Computed values

Q: What does r2SCAN meta-GGA give for γ-TiH (P42/mmc)?
A: The ω_p,min over all directions is 2.53 eV, the largest principal value of the plasma frequency tensor is 4.43 eV, the Fermi velocity (RMS average) is 3.09 10⁵ m/s, the ρ_0λ is 15.3 10⁻¹⁶ Ω m², the best-axis resistivity scaling figure of merit ρ_0 × λ is 8.8 10⁻¹⁶ Ω m² and the worst-axis ρλ product is 24.4 10⁻¹⁶ Ω m².

Task: estimate the HSE06 hybrid DFT result for Bi2Pb3Se6 (R-3m).
Answer: calculated lowest direct bandgap 0.86 eV

Task: estimate the r2SCAN meta-GGA result for NiBaSi3 (I4mm).
Answer: heat of formation -0.36 eV per atom

Q: What does r2SCAN meta-GGA give for GaYTeO6 (P312)?
A: The calculated E_g is 4.09 eV.

Task: estimate the HSE06 hybrid DFT result for Cd2Mg4Ba3As6 (P31m).
Answer: calculated lowest direct bandgap 1.60 eV

Q: What does r²SCAN+D4 give for Mo2AsTeSe3 (P-3m1)?
A: The calculated E_g is 0.66 eV.

Task: estimate the r²SCAN+rVV10 result for Sc2PBr2 (P-3m1).
Answer: V/N 23.2 Å³ per atom

Q: What does rev-vdW-DF2 give for ThTe2Br2 (P-1)?
A: The heat of formation is -1.23 eV per atom.

Q: What does DFT (PBEsol) give for Ga3InTlCu (P4/nmm)?
A: The electron-phonon-coupling-weighted log-average phonon energy is 6.2 meV, the London penetration depth λ_L in the clean limit is 38 nm, the clean-limit coherence length is 366 nm, the Fermi-surface variation of the superconducting energy gap Δ is 42 % and the electron–phonon coupling constant times mean square phonon energy is 85 meV².

Task: estimate the r2SCAN meta-GGA result for AcPO4 (I41/a).
Answer: D_calc 6.73 g cm⁻³, energy relative to competing phases 60 meV/atom and crystal binding energy relative to isolated atoms 6.30 eV per atom

Task: estimate the r2SCAN meta-GGA result for Cs2U2O7 (C2/m) (temperature: 300).
Answer: phonon thermal conductivity κ_ph in the direction where it is highest, from the Boltzmann equation with r2SCAN at 300 K 1.90 W m-1 K-1, κ_lat along the lowest-conductivity axis (T = 300 K, BTE, r²SCAN) 0.75 W m-1 K-1, max/min LTC anisotropy at 300 K (DFT-r2SCAN + BTE) 2.52, Tr(κ_L)/3 of the isotopically pure material at 300 K (BTE, r2SCAN functional) 1.46 W m-1 K-1, mean relative phonon linewidth at 300 K (r2SCAN) 4.5 % and relative coherence contribution to the lattice thermal conductivity at 300 K (r2SCAN) 19 %

Task: estimate the r²SCAN+rVV10 result for NaPH2 (P21/m).
Answer: D_calc 1.56 g cm⁻³, energy relative to competing phases 17 meV/atom and crystal binding energy relative to isolated atoms 2.59 eV per atom

Q: What does r²SCAN+rVV10 give for Ga5V2 (P4/mbm)?
A: The maximum local magnetic moment is 1.69 μB, the μ_0M is 0.00 T, the modulus of the electron spin polarization P(E_F) is 0.0 % and the ferromagnetic stabilization energy relative to the lowest competing magnetic order is -113 meV per magnetic atom.

Q: What does r2SCAN meta-GGA give for SnSrP (P4/nmm)?
A: The ħω_p (r²SCAN) is 4.12 eV, the r2SCAN resistivity of a square wire of width 8 nm at 300 K is 59.2 μΩ·cm, the ρ_ph(77 K) from Ziman's formula with r2SCAN is 10.15 μΩ·cm, the phonon-limited (1/ρ)(dρ/dT) at T = 300 K is 0.34 % per K, the Drude relaxation time at 300 K (r2SCAN) is 6.2 fs and the ratio of the largest to the smallest principal resistivity calculated with r2SCAN is 5.72.

Q: What does r2SCAN meta-GGA give for ZrYCN (P4/mmm)?
A: The energy relative to competing phases is 105 meV/atom and the density of states at the Fermi energy is 0.07 per eV per atom.

Q: What does r2SCAN meta-GGA give for Ti2LuO5Br (Cm)?
A: The V/N is 13.6 Å³ per atom.